{"formula": "H–Si(111) (one Si–H bond per surface Si)", "case": "band of the C-H stretch of CH2 bonded to C and N (the lower in wavenumber of 2 such; 3 modes per cell) at the reacting site after the step Si-H* + Hf(NEtMe)4 → Si-Hf(NEtMe)3* + HNEtMe, computational cell 1.2 nm² in area", "xc": "PBEsol", "remark": "not checked against measurements; the product may have lower forms; rough, from few k-points", "IR intensity per cell summed over both in-plane directions [km/mol]": 30}
{"formula": "reaction [NbO(OH)3(H2O)2] + C5H8O2 ⇌ [NbO(C5H7O2)(OH)2(H2O)] + 2 H2O in aqueous solution", "case": "ligand, in any protonation state: acetylacetonate", "xc": "ωB97M-V/C-PCM//B3LYP-D4 with no outer waters", "remark": "not checked against measurements, and ωB97M-V/SMD's mean absolute error on binding constants is 8.1 log units", "log K value for the reaction at 25 °C": 6.9}
{"formula": "amorphous-phase InGaZnO4", "case": "Ga atom (bonded to 4 O; to 5 O without the defect; 2.39 Å from the defect) at an O vacancy (charge 0; the missing O was bonded to 2 In, 1 Ga and 1 Zn; nearest metals In at 2.1 Å, Zn at 2.2 Å, In at 2.3 Å, Ga at 2.4 Å and Zn at 3.3 Å)", "xc": "r2SCAN", "remark": "such values missed their lab check; a learned potential made the glass", "NQCC C_Q for Ga-71 [MHz]": 38.1, "asymmetry parameter of the nuclear quadrupole interaction": 0.38}
{"formula": "dissociative ionization of gaseous SnH2(OH)2 to SnH2(OH)⁺ + OH + 2e⁻ by electron impact", "xc": "PBE0-D3(BJ)//ωB97X-D3(BJ)", "remark": "not checked against measurements", "thermodynamic threshold (T = 0 K) [eV]": 11.29}
{"formula": "180° wall between polar domains on the (31-40) plane of wurtzite MgS", "case": "IDB* with kinks 3.5 u.c. apart, migration step = shift of the existing kinks, -3% biaxial strain ⊥ c", "xc": "r2SCAN+rVV10", "remark": "this method missed its lab check", "domain-wall expansion (wall-normal) [pm]": 9}
{"formula": "monoclinic HfO2", "sg": "P21/c, #14", "case": "point defect B(Hf), defect charge -1, C1 point symmetry", "xc": "HSE06 at r2SCAN's lattice", "⟨d(B–O)⟩ over 3 O neighbors of the defect B [Å]": 1.378}
{"formula": "Au", "sg": "Fm-3m, #225", "case": "self-supporting film (orientation (111), thickness 2.38 nm), [10-1] transport, 10 ML slab, 300 K", "xc": "RPBE on rescaled r2SCAN geometries", "remark": "not checked against measurements", "ballistic conductance per unit width [G₀/nm]": 27.2, "ballistic conductance per unit cross-sectional area [×10¹⁵ S/m²]": 0.869, "ratio of ballistic conductance per cross-sectional area to that of the bulk": 0.996, "σ/σ_bulk in the constant relaxation time approximation with τ = τ_bulk": 0.966}
{"formula": "bare WC(0001), ending in W", "case": "surface C atom (bonded to 6 W; 1.4 Å below the surface's top heavy atom; one of 12 alike)", "xc": "r2SCAN ΔSCF on r2SCAN+rVV10 geometries", "remark": "its lab check passed, but had no case like this; the slab is probably too thin, so it may be 0.4 eV off", "C 1s binding energy (referenced to the Fermi level, calibrated to one measured line) [eV]": 283.19, "EB(C 1s) − EB(substrate C 1s) [eV]": 0.66, "C 1s XPS shift due to initial-state effects, measured from the substrate's own peak [eV]": 0.67, "final-state relaxation term in BE(C 1s) − BE(substrate C 1s) [eV]": -0.01}
{"formula": "(Ga, H) co-doped anatase TiO2 (1 Ga_Ti + 1 H_i in 16 f.u.)", "case": "lowest-energy configuration found, zero stress, space group P1", "xc": "DD-PBE0 on r2SCAN+rVV10 geometries", "remark": "not checked against measurements", "calculated Eg [eV]": 3.56}
{"formula": "the gas-phase reaction IrCp(CO)(NMe3) → IrCp(NMe3) + CO", "xc": "a collision-limit estimate on ωB97M(2)//PBE0-D3(BJ)", "remark": "not checked against measurements; a species has a lower, rearranged form", "log10 of an upper bound on the high-pressure rate constant in s⁻¹ at 200 °C": -13.0, "log10 of an upper bound on the high-pressure rate constant in s⁻¹ at 300 °C": -7.4, "log10 of an upper bound on the high-pressure rate constant in s⁻¹ at 400 °C": -3.5}
{"formula": "reaction [Ga(H2O)6]³⁺ + CH4N2S ⇌ [Ga(CH4N2S)(H2O)5]³⁺ + H2O in aqueous solution", "case": "ligand, in any protonation state: thiourea", "xc": "ωB97M-V/SMD//B3LYP-D4 with 12 explicit outer waters", "remark": "this method missed its lab check; the method's mean absolute error on like measurements is 1.8 log units; a structure keeps a stray imaginary mode", "log K for binding at 25 °C": -2.4, "standard Gibbs free energy of reaction at 25 °C [kJ/mol]": 13.6}
{"formula": "aqueous deprotonation reaction [CrCl2(H2O)4]⁺ → [CrCl2(OH)(H2O)3] + H⁺", "xc": "ωB97M-V/C-PCM//B3LYP-D4 with no outer waters and a literature proton hydration energy", "remark": "the same calculation in ωB97M-V/SMD missed its lab check", "dissociation constant (pKa, 25 °C)": -0.7}
{"formula": "amorphous mixed oxide of indium, gallium and zinc in the atomic proportions 1:3:2", "case": "O atom (bonded to 3 Ga and 1 Zn; 3.32 Å from the defect) at an O vacancy (charge 0; the missing O was bonded to 3 Ga; nearest metals Ga at 1.4 Å, Ga at 1.6 Å, Ga at 3.3 Å, Zn at 3.3 Å and Zn at 3.3 Å)", "xc": "r2SCAN", "remark": "not checked against measurements; a learned potential made the glass; with the core hole its sign may differ", "O 1s binding energy shift without final-state effects, relative to the O average in the defect-free film [eV]": 0.78, "initial-state contribution to the O 1s binding energy shift, referenced to the same atom with no defect present [eV]": -0.06}
{"formula": "CaF2", "sg": "Fm-3m", "case": "vacancy of F, in its lowest form at each charge", "xc": "DD-r2SCAN", "remark": "the supercell may bias an open shell's anisotropy; not checked against measurements", "triply degenerate eigenvalue of the elastic dipole tensor (q = 0, > 0 for dilatation of the crystal) [eV]": 0.8}
{"formula": "HF-induced Ti–O bond scission in Ti(OH)3-OSi(OH)3 (a cluster representing titanium silicate) in water", "case": "3 added explicit waters, c(etchant) = 1 mol/L, via initial addition of the new group to the metal", "xc": "LC-ωPBE-D3(BJ)/SMD//B3LYP-D4", "remark": "this method missed its lab check; includes the metal's uptake of water; the metal may hold too few waters; forms with a further bridge, which can be much lower, were left out", "Gibbs energy change ΔG for forming the prereaction complex from the separated reactants at 25 °C [kJ/mol]": 12.1, "ΔG_TS1 referenced to the separate reactants (Ti–F bond making and H transfer, T = 25 °C) [kJ/mol]": 18.1, "ΔG of the first intermediate (bond unbroken, new non-aqua ligand on the metal) vs. separated reactants at 25 °C [kJ/mol]": -26.9, "G(TS2) − G(separated reactants) for H transfer at 25 °C [kJ/mol]": 1.3, "free energy of intermediate 2, with the bond unbroken and a new non-aqua ligand on the metal centre, relative to the isolated reactants at 25 °C [kJ/mol]": -3.2, "relative Gibbs energy of TS3 (Ti-O scission, 25 °C, separated reactants = 0) [kJ/mol]": 6.3}
{"formula": "an adatom of Bi on free-standing monolayer GaS", "xc": "r2SCAN+rVV10", "lowest-energy charge state for a mid-gap Fermi level [e]": 0.00}
{"formula": "amorphous mixed oxide of indium, gallium and zinc in the atomic proportions 10:1:1", "case": "O atom (bonded to 3 In and 1 Ga; 3.75 Å from the defect) at interstitial H (charge +1; as a hydroxyl; nearest metals In at 2.6 Å, In at 2.6 Å, In at 3.0 Å, In at 3.1 Å and In at 3.2 Å)", "xc": "HSE06 on r2SCAN geometries", "remark": "such values missed their lab check; a learned potential made the glass; includes a lasting rearrangement of the glass", "¹⁷O QCC (C_Q) [MHz]": 1.91}
{"formula": "Ge(100)-(2×1), with one H on each dimer atom", "case": "band of the Ge-H stretch of GeH bonded to three Ge (3 modes per cell) at the reacting site after the step Ge-H* + Hf(NMe2)4 → Ge-Hf(NMe2)3* + HNMe2, 1.3 nm² cell", "xc": "rev-vdW-DF2", "remark": "the product may have lower forms", "mean harmonic wavenumber weighted by IR intensity [cm-1]": 1931}
{"formula": "native oxide of Co metal (wurtzite CoO(0001) model, 5.7 bridging OH groups per nm²)", "case": "reaction Ru(tmm)(CO)3 → C7H5O3Ru* + H* (by C-H scission, and then H2O leaves to the gas; Ru(tmm)(CO)3 = tricarbonyl(trimethylenemethane)ruthenium) at a full inhibitor layer of acetic acid (bound by AcOH + OH* → C2H3O2* + H2O; 5.7 per nm²), less one molecule per cell,, 1.40 nm² of surface per supercell", "xc": "r2SCAN+rVV10", "remark": "not checked against measurements", "ΔE, separated reactants → adsorbed products [eV]": 0.27, "reaction energy between isolated reactants and isolated products [eV]": 1.13}
{"formula": "bare W(110) substrate", "case": "ordered monolayer of the alcohol C4H10O (R-OH → RO* + ½ H2, R = butyl), coverage 3.54 molecules nm⁻², 1 per surface cell", "xc": "rev-vdW-DF2", "remark": "this kind of calculation missed its lab check", "molecular layer thickness, taken as the vertical distance from the uncoated surface's top atom to the layer's top atom, H not counted [Å]": 4.6}
{"formula": "GaAl7N8", "sg": "Cm", "case": "C on N's site, an ordered alloy, on the 2a site with 3 Al + 1 Ga neighbours at a mean 1.91 Å", "xc": "DD-RSH-CAM", "remark": "this charge state isn't settled", "nearest-neighbour C–Al distance, charge state 0 [Å]": 1.94, "distance of the C atom from the lattice site, charge 0 [Å]": 0.05, "nearest-neighbour C–Al distance, charge state -1 [Å]": 1.90, "distance of the C atom from the lattice site, charge -1 [Å]": 0.02}
{"formula": "β-Si3N4", "case": "point defect Cd(Si)", "xc": "r2SCAN", "nearest-neighbour Cd–N distance, charge state -1 [Å]": 2.05, "distance of the Cd atom from the lattice site, charge -1 [Å]": 0.14, "nearest-neighbour Cd–N distance, charge state -2 [Å]": 2.07, "distance of the Cd atom from the lattice site, charge -2 [Å]": 0.11}
{"formula": "clean molybdenum (110) surface", "case": "reaction Mo(CO)6 → Mo(CO)6* (between the inhibitors) at a full inhibitor layer of butylamine (bound by BuNH2 → C4H10N* + ½ H2; 5.9 per nm²), less one molecule per cell,, 1.54 nm² of surface per supercell", "xc": "optB88-vdW//r2SCAN+rVV10", "remark": "not checked against measurements; the top may be a constrained point on the way into the layer", "transition-state energy relative to the separated reactants [eV]": 1.13}
{"formula": "ZnF2 (110) surface", "case": "reaction Zn* + 2 F* + CH3OH(g) → Zn vacancy + ZnF(OCH3)(g) + HF(g) at a top Zn atom (originally bonded to 5 F), periodic surface cell, 1.65 nm² in area", "xc": "r2SCAN+rVV10", "remark": "this method missed its lab check on which materials etch", "total reaction energy per atom removed [eV]": 4.39}